tetragonal TiPt₅Zn₄ (space group P4/mmm) / DFT-r2SCAN / mean Ti Bader volume: 9.4 Å3 / mean Pt Bader volume: 18.8 Å3 / mean Zn Bader volume: 10.2 Å3
tetragonal NiMnTaO₆ (space group P4₂nm) / r2SCAN+U / mean Ni Bader volume: 7.6 Å3 / mean Mn Bader volume: 6.7 Å3 / mean Ta Bader volume: 8.9 Å3 / mean O Bader volume: 11.5 Å3
monoclinic NaSeO₂Br (space group P2₁/m) / DFT-r2SCAN / mean Na Bader volume: 9.1 Å3 / mean Se Bader volume: 13.6 Å3 / mean Br Bader volume: 38.5 Å3 / mean O Bader volume: 15.0 Å3
orthorhombic Au₃Zn₄ (space group Immm) / DFT-r2SCAN / mean Au Bader volume: 20.3 Å3 / mean Zn Bader volume: 11.9 Å3
orthorhombic Cs₂SnI₃Cl (space group Immm) / r2SCAN+rVV10 / mean Cs Bader volume: 42.4 Å3 / mean Sn Bader volume: 22.7 Å3 / mean I Bader volume: 56.6 Å3 / mean Cl Bader volume: 35.1 Å3
Cs6AuH2Br3 (space group C2/m) / r2SCAN+rVV10 / mean Cs Bader volume: 41.8 Å3 / mean Au Bader volume: 47.5 Å3 / mean H Bader volume: 24.6 Å3 / mean Br Bader volume: 47.7 Å3
rhombohedral Cu₂Cd₃P₁₀ (space group R3m) / DFT-r2SCAN / mean Cu Bader volume: 15.4 Å3 / mean Cd Bader volume: 19.8 Å3 / mean P Bader volume: 20.0 Å3
orthorhombic LiBi₃O₄Cl₂ (space group Amm2) / DFT-r2SCAN / mean Li Bader volume: 3.7 Å3 / mean Bi Bader volume: 19.6 Å3 / mean O Bader volume: 14.2 Å3 / mean Cl Bader volume: 30.5 Å3
cubic Y₄PtAl (space group F4̄3m) / DFT-r2SCAN / mean Y Bader volume: 21.0 Å3 / mean Pt Bader volume: 37.4 Å3 / mean Al Bader volume: 34.5 Å3
rhombohedral CsZn₂In₂F₇ (space group R32) / DFT-r2SCAN / mean Cs Bader volume: 38.2 Å3 / mean Zn Bader volume: 11.8 Å3 / mean In Bader volume: 32.6 Å3 / mean F Bader volume: 16.8 Å3
tetragonal Cu₂MgGeTe₄ (space group I4̄2m) / r2SCAN+rVV10 / mean Cu Bader volume: 17.0 Å3 / mean Mg Bader volume: 7.8 Å3 / mean Ge Bader volume: 21.1 Å3 / mean Te Bader volume: 40.3 Å3
ScCu3Ga2 (space group P63/mmc) / DFT-r2SCAN / mean Sc Bader volume: 10.9 Å3 / mean Cu Bader volume: 14.8 Å3 / mean Ga Bader volume: 15.6 Å3
rhombohedral InIrSe₃ (space group R3̄) / r2SCAN+rVV10 / mean In Bader volume: 18.0 Å3 / mean Ir Bader volume: 17.8 Å3 / mean Se Bader volume: 28.4 Å3
orthorhombic MgZnSe₂ (space group Pnma) / r2SCAN+rVV10 / mean Mg Bader volume: 7.0 Å3 / mean Zn Bader volume: 15.3 Å3 / mean Se Bader volume: 41.8 Å3
triclinic Cu₂Br₁₃ (space group P1̄) / r2SCAN+rVV10 / mean Cu Bader volume: 14.5 Å3 / mean Br Bader volume: 32.9 Å3
triclinic CuSe₆Br₂ (space group P1̄) / r2SCAN+rVV10 / mean Cu Bader volume: 12.8 Å3 / mean Se Bader volume: 26.0 Å3 / mean Br Bader volume: 31.9 Å3
cubic NbVW₂ (space group F4̄3m) / DFT-r2SCAN / mean Nb Bader volume: 14.5 Å3 / mean V Bader volume: 11.0 Å3 / mean W Bader volume: 18.6 Å3
orthorhombic Ba₄Mn₂O₇ (space group Cmce) / r2SCAN+U / mean Ba Bader volume: 23.5 Å3 / mean Mn Bader volume: 9.7 Å3 / mean O Bader volume: 14.1 Å3
rhombohedral K₃Sc₃NpTe₈ (space group R3̄m) / r2SCAN+rVV10 / mean K Bader volume: 22.5 Å3 / mean Sc Bader volume: 11.9 Å3 / mean Np Bader volume: 22.1 Å3 / mean Te Bader volume: 47.9 Å3
monoclinic Sr₃Rh₂Sn₄ (space group C2/m) / DFT-r2SCAN / mean Sr Bader volume: 20.6 Å3 / mean Rh Bader volume: 25.0 Å3 / mean Sn Bader volume: 33.5 Å3
orthorhombic CaScPt (space group Pnma) / DFT-r2SCAN / mean Ca Bader volume: 14.8 Å3 / mean Sc Bader volume: 13.2 Å3 / mean Pt Bader volume: 41.8 Å3
hexagonal Ca₃SiO₅ (space group P6₃mc) / DFT-r2SCAN / mean Ca Bader volume: 12.2 Å3 / mean Si Bader volume: 2.9 Å3 / mean O Bader volume: 16.6 Å3
YFe2B2 (space group I4/mmm) / DFT-r2SCAN / mean Y Bader volume: 13.5 Å3 / mean Fe Bader volume: 11.0 Å3 / mean B Bader volume: 12.0 Å3
monoclinic Y₅Ga₂ (space group C2/c) / DFT-r2SCAN / mean Y Bader volume: 23.7 Å3 / mean Ga Bader volume: 40.6 Å3
monoclinic Li₂V₁₈O₃₉ (space group C2/m) / r2SCAN+U / mean Li Bader volume: 3.7 Å3 / mean V Bader volume: 7.0 Å3 / mean O Bader volume: 13.5 Å3
tetragonal SrVHO₂ (space group P4/mmm) / DFT-r2SCAN / mean Sr Bader volume: 15.6 Å3 / mean V Bader volume: 8.5 Å3 / mean O Bader volume: 12.6 Å3 / mean H Bader volume: 7.3 Å3
monoclinic Pb₄(BO₃)₂(SO₄) (space group P2₁/c) / DFT-r2SCAN / mean Pb Bader volume: 22.7 Å3 / mean B Bader volume: 1.6 Å3 / mean S Bader volume: 3.6 Å3 / mean O Bader volume: 15.3 Å3
YTiB4 (space group P6/mmm) / DFT-r2SCAN / mean Y Bader volume: 13.4 Å3 / mean Ti Bader volume: 8.4 Å3 / mean B Bader volume: 9.8 Å3
triclinic CrSn₂F₆ (space group P1̄) / r2SCAN+U+rVV10 / mean Cr Bader volume: 11.1 Å3 / mean Sn Bader volume: 22.7 Å3 / mean F Bader volume: 13.7 Å3
hexagonal Pt₃Ag₃Au (space group P6₃/m) / DFT-r2SCAN / mean Pt Bader volume: 17.2 Å3 / mean Ag Bader volume: 14.9 Å3 / mean Au Bader volume: 18.1 Å3
tetragonal Ni₂Rh₄IrPt (space group P4/mmm) / DFT-r2SCAN / mean Ni Bader volume: 10.1 Å3 / mean Rh Bader volume: 13.7 Å3 / mean Ir Bader volume: 15.4 Å3 / mean Pt Bader volume: 16.3 Å3
monoclinic C₉H₆O₄ (space group P2₁/c) / r2SCAN+rVV10 / mean C Bader volume: 8.3 Å3 / mean H Bader volume: 6.2 Å3 / mean O Bader volume: 15.4 Å3